DFT results

We ran r2SCAN on HSE06 geometries on F$_{\mathrm{O}}$-Va$_{\mathrm{Si}}$ in low quartz (silica) (charge -2, spin 1/2, about C1 symmetry, nucleus: O with 1 Si at 1.58 Å, 2.29 Å from the atom with the most spin) (remark: HSE06, which gave the structure, may spread the hole too far; in a test radical the isotropic part was over 25% off the all-electron value) and found that its isotropic ¹⁷O hyperfine coupling a is -133 MHz and its axial ¹⁷O hyperfine coupling b (A∥ = a + 2b) is -51.7 MHz.
When Cr on Hf's site in monoclinic HfO2 in P21/c (charge -1, spin 3/2, about C1 symmetry, nucleus: O with 1 Cr at 1.94 Å and 2 Hf at 2.04 to 2.05 Å, 1.94 Å from the atom with the most spin) is calculated with r2SCAN on HSE06 geometries (remark: in a test radical the isotropic part was over 25% off the all-electron value), the isotropic ¹⁷O hyperfine coupling a is 0.93 MHz and the axial ¹⁷O hyperfine coupling b (A∥ = a + 2b) is 1.80 MHz.
When C on O's site next to N on O's site in α-Al2O3 in R-3c (charge +2, spin 1/2, about C1 symmetry, nucleus: O with 4 Al at 1.84 to 1.96 Å, 2.64 Å from the atom with the most spin) is calculated with HSE06, the isotropic ¹⁷O hyperfine coupling a is -11.2 MHz, the axial ¹⁷O hyperfine coupling b (A∥ = a + 2b) is -4.29 MHz, the quadrupole coupling eQVzz/h of ¹⁷O is 2.22 MHz, the field-gradient asymmetry η is 0.67, the net spin on the atom (in its Voronoi cell) is 0.025 electrons and the net s spin on the atom (in its PAW sphere) is 0.001 electrons.
When Al$_{\mathrm{Zr}}$ in HfZrO$_{4}$ (HZO) in Pc (polar orthorhombic phase, Hf and Zr in alternate (001) planes, charge 0, spin 1/2, about C1 symmetry, nucleus: O with 1 Al at 1.97 Å, 1 Hf at 2.35 Å and 1 Zr at 2.47 Å, with the most spin) is calculated with HSE06 (remark: a lower, rearranged state exists), the isotropic ¹⁷O hyperfine coupling a is -50.8 MHz, the axial ¹⁷O hyperfine coupling b (A∥ = a + 2b) is -124 MHz, the quadrupole coupling eQVzz/h of ¹⁷O is -13.4 MHz, the field-gradient asymmetry η is 0.31, the net spin on the atom (in its Voronoi cell) is 0.826 electrons and the net s spin on the atom (in its PAW sphere) is 0.012 electrons.
When Sb on Zr's site in monoclinic ZrO2 in P21/c (charge 0, spin 1/2, about C1 symmetry, nucleus: O with 3 Zr at 2.11 to 2.22 Å, 2.55 Å from the atom with the most spin) is calculated with r2SCAN on HSE06 geometries (remark: this charge is never the stable one; in a test radical the isotropic part was over 25% off the all-electron value), the isotropic ¹⁷O hyperfine coupling a is -21.0 MHz and the axial ¹⁷O hyperfine coupling b (A∥ = a + 2b) is -6.45 MHz.